Calculations on Zn_5 cluster on the clean Ti-terminated TiN(111) surface (lowest-energy structure found, unreacted with the surface) with GGA-PBEsol (remark: the same calculation in r2SCAN+rVV10 missed its lab check; includes a change of the slab's own moment; a larger cell may hold a lower, longer shape; the program warned about an electronic state; the slab's magnetism may be an artefact) yield a ΔE for detaching one adatom to infinite separation on the surface of 0.38 eV.